crystal, space group, system, functional, result
2H-MoSe₂, -, Bi at the Se position (Bi_Se), r2SCAN+rVV10, Bader charge of the Bi atom in charge state 0 0.28 e; Bader charge of the Bi atom in charge state -1 0.14 e
Te-I, -, Bi on a lattice site (Bi_Te), r2SCAN+rVV10, Bader charge of the Bi atom in charge state -1 0.47 e
Mg3CdTe4, P-43m, "Bi on Cd's site, an ordered alloy", r2SCAN+rVV10, Bader charge of the Bi atom in charge state +1 0.81 e; Bader charge of the Bi atom in charge state 0 0.53 e; Bader charge of the Bi atom in charge state -1 0.09 e